Computed values

Compound, Symmetry, Functional, Result
film of As(0001) on LuMg(110), -, r2SCAN+rVV10, work of separation 1.94 J/m²; shortest distance across 2.51 Å; contact potential 0.419 eV
orthorhombic CaO3, "Aea2, #41", an optimally tuned hybrid, calculated band gap 7.01 eV
Fd-3m YRh2(111) on Fm-3m YSb(100), -, r2SCAN+rVV10, work of separation 2.07 J/m²; shortest distance across 2.58 Å; contact potential -0.695 eV
"film of HgCdTe2(001) [zincblende (100)] on Si(111), lattice match 3", -, r2SCAN+rVV10, shortest distance across 2.50 Å